* TaCo2Ni in #123: optPBE-vdW density of states within about 0.4 eV of the Fermi level 0.695 states/eV per atom, spin polarisation near the Fermi level -33.12 %, largest spin moment on one atom 0.387 μB